When gaseous CoCp(N2) (name: (cyclopentadienyl)(dinitrogen)cobalt) is calculated with binary-encounter-Bethe (BEB) theory on G0W0 levels//ωB97X-D3(BJ) (remark: not checked against measurements), the total electron impact ionisation cross-section at 50 eV is 17.8 Å², the total electron impact ionisation cross-section at 70 eV is 19.2 Å², the total electron impact ionisation cross-section at 100 eV is 19.3 Å², the total electron impact ionisation cross-section at 200 eV is 16.2 Å², the total electron impact ionisation cross-section at 500 eV is 10.2 Å² and the total electron impact ionisation cross-section at 1000 eV is 6.34 Å².
We ran binary-encounter-Bethe (BEB) theory on G0W0 levels//ωB97X-D3(BJ) on gaseous Bi(SH) (name: (sulfanyl)bismuth) (remark: not checked against measurements) and found that its total electron impact ionisation cross-section at 50 eV is 10.1 Å², its total electron impact ionisation cross-section at 70 eV is 9.75 Å², its total electron impact ionisation cross-section at 100 eV is 8.78 Å², its total electron impact ionisation cross-section at 200 eV is 6.25 Å², its total electron impact ionisation cross-section at 500 eV is 3.38 Å² and its total electron impact ionisation cross-section at 1000 eV is 1.98 Å².
We ran binary-encounter-Bethe (BEB) theory on G0W0 levels//ωB97X-D3(BJ) on gaseous Hf(EtCp)(NMe2)3 (name: tris(dimethylamido)(ethylcyclopentadienyl)hafnium) (remark: not checked against measurements) and found that its total electron impact ionisation cross-section at 50 eV is 48.0 Å², its total electron impact ionisation cross-section at 70 eV is 50.3 Å², its total electron impact ionisation cross-section at 100 eV is 48.6 Å², its total electron impact ionisation cross-section at 200 eV is 38.1 Å², its total electron impact ionisation cross-section at 500 eV is 22.2 Å² and its total electron impact ionisation cross-section at 1000 eV is 13.4 Å².
We ran binary-encounter-Bethe (BEB) theory on G0W0 levels//ωB97X-D3(BJ) on gaseous Hf(OEt) (name: ethoxohafnium) (remark: not checked against measurements) and found that its total electron impact ionisation cross-section at 50 eV is 14.3 Å², its total electron impact ionisation cross-section at 70 eV is 14.4 Å², its total electron impact ionisation cross-section at 100 eV is 13.6 Å², its total electron impact ionisation cross-section at 200 eV is 10.5 Å², its total electron impact ionisation cross-section at 500 eV is 6.08 Å² and its total electron impact ionisation cross-section at 1000 eV is 3.67 Å².
When gaseous In(NH2)(NHtBu)2 (name: amidobis(tert-butylamido)indium) is calculated with binary-encounter-Bethe (BEB) theory on Hartree-Fock orbitals with an ωB97M-V threshold (remark: not checked against measurements), the total electron impact ionisation cross-section at 50 eV is 29.6 Å², the total electron impact ionisation cross-section at 70 eV is 31.8 Å², the total electron impact ionisation cross-section at 100 eV is 31.3 Å², the total electron impact ionisation cross-section at 200 eV is 25.3 Å², the total electron impact ionisation cross-section at 500 eV is 15.1 Å² and the total electron impact ionisation cross-section at 1000 eV is 9.20 Å².
When gaseous SiI(NMe2)2 (name: bis(dimethylamido)iodosilicon) is calculated with binary-encounter-Bethe (BEB) theory on G0W0 levels//ωB97X-D3(BJ) (remark: not checked against measurements), the total electron impact ionisation cross-section at 50 eV is 25.5 Å², the total electron impact ionisation cross-section at 70 eV is 26.2 Å², the total electron impact ionisation cross-section at 100 eV is 24.9 Å², the total electron impact ionisation cross-section at 200 eV is 19.1 Å², the total electron impact ionisation cross-section at 500 eV is 10.9 Å² and the total electron impact ionisation cross-section at 1000 eV is 6.55 Å².
When gaseous TaCl2I (name: dichloroiodotantalum) is calculated with binary-encounter-Bethe (BEB) theory on G0W0 levels//ωB97X-D3(BJ) (remark: not checked against measurements; a ground state's spin is unsure), the total electron impact ionisation cross-section at 50 eV is 17.2 Å², the total electron impact ionisation cross-section at 70 eV is 17.4 Å², the total electron impact ionisation cross-section at 100 eV is 16.3 Å², the total electron impact ionisation cross-section at 200 eV is 12.2 Å², the total electron impact ionisation cross-section at 500 eV is 6.89 Å² and the total electron impact ionisation cross-section at 1000 eV is 4.11 Å².
When gaseous NbH2 (name: niobium dihydride) is calculated with binary-encounter-Bethe (BEB) theory on G0W0 levels//ωB97X-D3(BJ) (remark: not checked against measurements), the total electron impact ionisation cross-section at 50 eV is 7.82 Å², the total electron impact ionisation cross-section at 70 eV is 7.73 Å², the total electron impact ionisation cross-section at 100 eV is 7.18 Å², the total electron impact ionisation cross-section at 200 eV is 5.39 Å², the total electron impact ionisation cross-section at 500 eV is 3.05 Å² and the total electron impact ionisation cross-section at 1000 eV is 1.83 Å².
We ran binary-encounter-Bethe (BEB) theory on G0W0 levels//ωB97X-D3(BJ) on gaseous Ni(OMe) (name: methoxonickel) (remark: not checked against measurements) and found that its total electron impact ionisation cross-section at 50 eV is 8.66 Å², its total electron impact ionisation cross-section at 70 eV is 9.47 Å², its total electron impact ionisation cross-section at 100 eV is 9.69 Å², its total electron impact ionisation cross-section at 200 eV is 8.60 Å², its total electron impact ionisation cross-section at 500 eV is 5.70 Å² and its total electron impact ionisation cross-section at 1000 eV is 3.66 Å².
When gaseous ZrFCl (name: chlorofluorozirconium) is calculated with binary-encounter-Bethe (BEB) theory on G0W0 levels//ωB97X-D3(BJ) (remark: not checked against measurements), the total electron impact ionisation cross-section at 50 eV is 9.54 Å², the total electron impact ionisation cross-section at 70 eV is 9.93 Å², the total electron impact ionisation cross-section at 100 eV is 9.60 Å², the total electron impact ionisation cross-section at 200 eV is 7.64 Å², the total electron impact ionisation cross-section at 500 eV is 4.53 Å² and the total electron impact ionisation cross-section at 1000 eV is 2.76 Å².
When gaseous Ru(CO)2(tBu-dad) (name: dicarbonyl(1,4-di-tert-butyl-1,4-diazabutadiene)ruthenium) is calculated with binary-encounter-Bethe (BEB) theory on G0W0 levels//ωB97X-D3(BJ) (remark: not checked against measurements; a ground state's spin is unsure), the total electron impact ionisation cross-section at 50 eV is 42.8 Å², the total electron impact ionisation cross-section at 70 eV is 45.5 Å², the total electron impact ionisation cross-section at 100 eV is 44.5 Å², the total electron impact ionisation cross-section at 200 eV is 35.7 Å², the total electron impact ionisation cross-section at 500 eV is 21.2 Å² and the total electron impact ionisation cross-section at 1000 eV is 12.9 Å².
When gaseous Sc(OH) (name: hydroxoscandium) is calculated with binary-encounter-Bethe (BEB) theory on G0W0 levels//ωB97X-D3(BJ) (remark: not checked against measurements; spin-contaminated), the total electron impact ionisation cross-section at 50 eV is 7.32 Å², the total electron impact ionisation cross-section at 70 eV is 7.36 Å², the total electron impact ionisation cross-section at 100 eV is 6.98 Å², the total electron impact ionisation cross-section at 200 eV is 5.45 Å², the total electron impact ionisation cross-section at 500 eV is 3.20 Å² and the total electron impact ionisation cross-section at 1000 eV is 1.95 Å².
We ran binary-encounter-Bethe (BEB) theory on G0W0 levels//ωB97X-D3(BJ) on gaseous Zr(SH)2 (name: bis(sulfanyl)zirconium) (remark: not checked against measurements; a ground state's spin is unsure) and found that its total electron impact ionisation cross-section at 50 eV is 14.9 Å², its total electron impact ionisation cross-section at 70 eV is 14.8 Å², its total electron impact ionisation cross-section at 100 eV is 13.7 Å², its total electron impact ionisation cross-section at 200 eV is 10.1 Å², its total electron impact ionisation cross-section at 500 eV is 5.66 Å² and its total electron impact ionisation cross-section at 1000 eV is 3.36 Å².
We ran binary-encounter-Bethe (BEB) theory on G0W0 levels//ωB97X-D3(BJ) on gaseous Zn(nBu) (name: butylzinc) (remark: not checked against measurements) and found that its total electron impact ionisation cross-section at 50 eV is 14.5 Å², its total electron impact ionisation cross-section at 70 eV is 15.3 Å², its total electron impact ionisation cross-section at 100 eV is 14.9 Å², its total electron impact ionisation cross-section at 200 eV is 12.1 Å², its total electron impact ionisation cross-section at 500 eV is 7.45 Å² and its total electron impact ionisation cross-section at 1000 eV is 4.65 Å².
We ran binary-encounter-Bethe (BEB) theory on Hartree-Fock orbitals with an ωB97M-V threshold on gaseous Hf(NMe2)3(NSi2H6) (name: tris(dimethylamido)(disilylamido)hafnium) (remark: not checked against measurements) and found that its total electron impact ionisation cross-section at 50 eV is 34.4 Å², its total electron impact ionisation cross-section at 70 eV is 36.5 Å², its total electron impact ionisation cross-section at 100 eV is 35.5 Å², its total electron impact ionisation cross-section at 200 eV is 28.0 Å², its total electron impact ionisation cross-section at 500 eV is 16.4 Å² and its total electron impact ionisation cross-section at 1000 eV is 9.91 Å².